Computed values

[r2SCAN on r2SCAN+rVV10 geometries] unsupported 8-cation-layer Hf0.5Zr0.5O2 (112) slab cleaved from the tetragonal P42/nmc phase, 3.6 x 3.6 x 5.2 Å reference cell for hkl, interleaved Hf and Zr planes, top and bottom surfaces each with 2 H2O adsorbed per 37 Å² cell (remark: the same calculation in r2SCAN+rVV10 missed its lab check; it may have no barrier to the lower form; only metastable): E_surf (mean of both faces, relative to the crystal and free H2O at 0 K) = 0.16 J/m2